Calculated properties

Task: estimate the r2SCAN result for monoclinic CaCr$_{2}$Se$_{4}$ (#10).
Answer: spontaneous magnetization 0.44 T

Task: estimate the r2SCAN result for tetragonal CaCu$_{2}$SnS$_{4}$ (#121).
Answer: electron density-of-states effective mass 0.25 m₀, conduction band effective density of states N$_{c}$ at 300 K 3.2e+18 cm⁻³, energy separation to the next conduction band 1.14 eV, effective hole mass 1.1 m₀, m$_{dh}$* 1.8 m₀ and effective density of states in the valence band at 300 K 5.9e+19 cm⁻³

Task: estimate the r²SCAN+U result for tetragonal ZrW$_{4}$O$_{12}$ (#139).
Answer: average Bader volume per Zr atom 9.8 Å³, average Bader volume per W atom 10.0 Å³ and average Bader volume per O atom 13.6 Å³

Task: estimate the r2SCAN result for orthorhombic CoNiRh (#44).
Answer: (ρλ)_max (worst transport axis) 9.72 ×10⁻¹⁶ Ω m² and spin polarisation of the current 35 %

Task: estimate the r2SCAN result for cubic MnCoSb (#225).
Answer: Mn 3d projected DOS at the Fermi level (states/eV per Mn atom) 0.23, Co 3d projected DOS at the Fermi level (states/eV per Co atom) 0.41, Sb 5s projected DOS at the Fermi level (states/eV per Sb atom) 0.036 and Sb 5p projected DOS at the Fermi level (states/eV per Sb atom) 0.23

Task: estimate the r2SCAN result for tetragonal YZrAs (#139).
Answer: volume-normalized absorption cross section of a small nanosphere in water (400–700 nm) 18 μm²/μm³ and volume-normalized absorption cross section of a small nanosphere in water (700–1350 nm) 7.1 μm²/μm³

Task: estimate the r2SCAN result for tetragonal W$_{5}$Mo$_{4}$Cr (#123).
Answer: W 5d projected DOS at the Fermi level (states/eV per W atom) 0.29, Mo 4d projected DOS at the Fermi level (states/eV per Mo atom) 0.58 and Cr 3d projected DOS at the Fermi level (states/eV per Cr atom) 0.84

Task: estimate the r²SCAN+rVV10 result for tetragonal Cs$_{2}$SnI$_{4}$ (#139).
Answer: energy separation between the two highest valence bands 1.66 eV